Calculated properties

a single Ir adatom on Mo(110) under 1.5% of biaxial compression by r2SCAN+rVV10 (remark: this method missed its lab check on metal adatoms) → adsorption energy relative to the free atom (negative = bound) -7.414 eV
4H-silicon carbide, oxygen at the carbon position next to phosphorus at the carbon position, 4H polytype, charge +1, on the C site with 4 Si at 1.89 Å, atom: O with 2 Si at 1.68 to 1.69 Å, part of the defect by PBEsol ΔSCF on r2SCAN geometries (remark: such values missed their lab check) → O 1s core-level shift with respect to O_C in the +2 charge state -2.11 eV